Computed values

| formula | space group | case | theory | remark | substitution energy [eV] |
|---|---|---|---|---|---|
| Ni3Ga2Al | P-3m1 | Zn substituting for Ga, 1 in 12 | r²SCAN | - | 0.16 |
| trigonal ScPdP | P31m | Au replacing Pd (Au_{Pd}), substitution level 1/9 | GGA-PBEsol | - | 1.12 |
| hexagonal BaAu2Sn | P63/mmc | Pb replacing Sn (Pb_{Sn}), substitution level 1/8 | GGA-PBEsol | - | 0.52 |
| orthorhombic WAlO4 | Cmmm | Au replacing W (Au_{W}), substitution level 1/4 | LDA | - | 7.28 |
| Pt7Cu | Fm-3m | Mg substituting for Pt (next to 2 Cu and 10 Pt), 1 in 28 | r²SCAN+SOC | doubtful: it includes the strain energy of another functional's geometry | -1.96 |
| MgMoN2 | P63/mmc | Ga substituting for Mg, 1 in 8 | r²SCAN | - | 3.48 |
| Sc6Ag5Bi | C2/m | Nb substituting for Sc (next to 6 Ag, 2 Bi and 6 Sc), 1 in 12 | r²SCAN | - | 1.71 |
| L12 TaRh3 | - | Sb replacing Ta (Sb_{Ta}), substitution level 1/8 | MACE-MPA-0 (machine-learned potential) | - | 1.42 |